{"compound": "Ge2Si17", "space_group": "R3", "method": "the study of doping limits (r2SCAN, against HSE06's band edges)", "p-type Fermi-level pinning energy above the valence-band maximum [eV]": -1.39, "EC − EF at the n-type doping limit [eV]": -1.10}